Calculated properties

| crystal | case | theory | remark | ⁶⁷Zn quadrupole coupling C_Q (eQV_zz/h) [MHz] |
|---|---|---|---|---|
| amorphous InGaZnO4 (a-InGaZnO4) | Zn atom (bonded to 5 O; 3.94 Å from the defect) at an O vacancy holding one H (charge -1; as H on metal; the missing O was bonded to 3 In and 1 Ga; nearest metals In at 2.1 Å, In at 2.3 Å, Ga at 2.4 Å, In at 2.6 Å and Ga at 3.7 Å) | LAK on r2SCAN geometries | such values missed their lab check; a learned potential made the glass; metals trap two of the electrons, and in HSE06 such forms are almost never as stable as charge +1 | 21.2 |